Calculated properties

We ran r2SCAN+U+rVV10 on CsCu2TcBr8 (C2/m, #12) and found that its mean net atomic charge of Cs from Bader analysis is 0.87 e, its mean net atomic charge of Cu from Bader analysis is 0.58 e, its mean net atomic charge of Tc from Bader analysis is 1.39 e and its mean net atomic charge of Br from Bader analysis is -0.43 e.